DFT results

Formula	Space group	Case	Method	Median mean free path (MFP) of heat-conducting phonons [nm]	Median phonon group velocity (heat-carrying modes) [km/s]	τ_median of heat-conducting phonons [ps]
chromium oxytrifluoride (CrOF3)	P41, tetragonal	calculated at 300 K	r²SCAN+U	5.7	2.3	2.4
ZrSe2S	P21/m, monoclinic	calculated at 600 K	r²SCAN+rVV10	29	2.3	11
monoclinic Gd2MoO6	-	calculated at 600 K	r2SCAN	9.6	2.5	3.6
LaMg3As3	R-3, rhombohedral	calculated at 300 K	r²SCAN+rVV10	59	2.7	20
ScH2Br	R-3m	at 300 K	r²SCAN+rVV10	20	2.8	6.9
Zn3MnSe4	P-43m, cubic	calculated at 600 K	r2SCAN	68	2.3	23
disodium dimolybdate (Na2Mo2O7)	Cmce, orthorhombic	calculated at 300 K	r2SCAN	7.6	2.3	3.7
ZrOSe	P213	at 300 K	r2SCAN	49	2.7	13